(001)-oriented HfPo surface (Fm-3m), film thickness 5.9 Å | r²SCAN+SOC (remark: doubtful) | electronic DOS in a window of about ±0.2 eV centered on the Fermi energy 0.814 states/eV per atom
indium gallium nitride (In$_6$GaN$_7$) (Imm2), neutral oxygen interstitial, 28-atom cell, chemical potentials of the pure elements | HSE06 hybrid DFT (remark: doubtful: it includes the strain energy of another functional's geometry) | E$_{form}$ 0.51 eV